First-principles data

1. interstitial hydrogen in amorphous InGaZnO4 quenched at 270 K/ps, charge state -1, H forms a hydroxyl on an O with two In neighbours (2.15, 2.23 Å), nearest other O 2.88 Å from H: r2SCAN (remark: a learned potential made the glass; this method's wavenumbers just missed their lab check) harmonic O-H stretch wavenumber 3809 cm-1, O-H bond length 0.963 Å, Bader charge of H 0.57 e